Simulation summary

optB86b-vdW run on Be4SO3 (space group Amm2), +2% biaxial strain in the (001) plane, other dimensions held finished: energy relative to the unstrained structure = 7.511 meV/atom, average of the two in-plane principal stresses (tension taken as positive) = 6.774 GPa
DFT (LDA) run on IrRu3 (space group P63/mmc) (remark: doubtful: it includes the strain energy of another functional's geometry) finished: formation energy from the elements = -0.04 eV atom⁻¹
SevenNet-l3i5 (machine-learned potential) run on BaSrScSbO6 (space group Cm) finished: volume = 13.9 Å³ per atom
DFT-PBEsol run on K2SbO3F (space group I4mm) finished: c13 = 31.73 GPa, c33 = 94.88 GPa, c44 = 19.24 GPa, VRH Poisson's ratio = 0.270, polycrystalline P-wave velocity = 5.356 km/s, S-wave velocity of the polycrystalline material = 3.009 km/s